Computed values

Compound; Space group; Case; experiment; Method; Result
Mg2SeTe; I-42d, No. 122; -; -; r2SCANh; theoretical lowest direct band-gap energy E_dir 3.499 eV
ZnHg3Se4; I-42m; -; -; HSE06; theoretical lowest direct band-gap energy E_dir 0.360 eV
InAl2As2Bi; P3m1, No. 156; in the InAl2As2Sb lattice; -; HSE06; theoretical lowest direct band-gap energy E_dir 0.397 eV
CaRbCsClI3; Imm2, No. 44; -; -; DD-RSH-CAM; theoretical lowest direct band-gap energy E_dir 6.572 eV
YTeBr; Pmmn, No. 59; -; -; GW (G0W0 from HSE06); theoretical lowest direct band-gap energy E_dir 2.767 eV
ZnMg3Te4; P-43m, No. 215; -; -; DD-RSH-CAM; theoretical lowest direct band-gap energy E_dir 3.201 eV
TiZrPb2O6; Cm, No. 8; (010)-plane biaxial strain: -4.5%, cell clamped out of plane; -; HISS; "theoretical lowest direct band-gap energy E_dir 3.855 eV; strain energy per atom 59.65 meV atom⁻¹; average in-plane stress (tensile positive) -17.54 GPa"
Al2MgO4 spinel; -; -2.4% (111) biaxial strain; -; optB88-vdW; theoretical lowest direct band-gap energy E_dir 5.813 eV
AuScO2; P63/mmc, No. 194; -; -; GW (G0W0 from PBE); theoretical lowest direct band-gap energy E_dir 2.890 eV
AgCNS; R3m, No. 160; -; -; HSE06; theoretical lowest direct band-gap energy E_dir 3.803 eV
KNa2Sb; Fm-3m; +1.6% biaxial strain in the (001) plane, other dimensions held; KNa2Sb (cubic, Fm-3m): band gap = 1.0 eV (p-type photocathode); PBEsol; theoretical lowest direct band-gap energy E_dir 0.634 eV
antifluorite Mg2C; -; +2.25% (110) biaxial strain; -; PBEsol; theoretical lowest direct band-gap energy E_dir 1.168 eV